First-principles data

dried non-crystalline SiO2 with strained, surface-exposed Si and free OH at an areal density of 1.4 nm⁻², surface O atom (bonded to Si, and to C of the adsorbate; 1.8 Å below the adsorbate-free surface's top heavy atom) beside reacted C2H4 (inserted into a surface Si-O bond), areal coverage of 0.69 per square nanometer by HSE06 ΔSCF on r2SCAN+rVV10 geometries (remark: its lab check passed, but had no case like this; one small patch, and a learned potential made the glass; the surface is metastable, as it has a lower form; other products may be lower) → O 1s core-level binding energy (CLBE, from the surface's pre-adsorption vacuum level, aligned to one measured peak) 537.98 eV, O 1s binding energy shift relative to the substrate peak -0.18 eV